an O vacancy holding one H in amorphous InGaZnO4 of low density (5.53 g/cm³), mean over sites by HSE (remark: a learned potential made the glass; not checked against measurements; the RPA puts such levels lower in energy; some of its traps are shallow in r2SCAN, and may ionise in a larger cell) → E$_c$ − ε(+/-) -0.48 eV, thermodynamic transition level ε(+1/-1) measured downwards from the CBM, after any downhill hop in each charge state -0.60 eV